First-principles data

crystal & symmetry & functional & minimum optical phonon frequency ω_min at the Γ point (imaginary modes negative) [cm-1] & average electronic part of the relative permittivity & mean long-wavelength refractive index \\
\hline
LiAgTe & Cmme & PBEsol & -26.92 & 6.467 & 2.543 \\